Calculations on the (110) surface of Mg3La4Y (P4/mmm) (5.4 Å film) with DFT-PBEsol yield a work function Φ of 3.29 eV.
Calculations on FeMoS4W2 (P-1, triclinic) with MACE-MPA-0 (machine-learned potential) yield an average volume per atom of 16.9 A^3/atom.
With r2SCAN+SOC, we obtain for the (100) surface of Ag8Y (I4/mmm, tetragonal) (8.8 Å thin film) a work function Φ of 4.30 eV.
With r2SCAN+SOC, we obtain for the (110) surface of AuGeLa2 (P4/mmm, tetragonal) (10.3 Å thin film) (remark: doubtful: it includes the strain energy of another functional's geometry) a surface energy per unit area of 0.74 J m-2.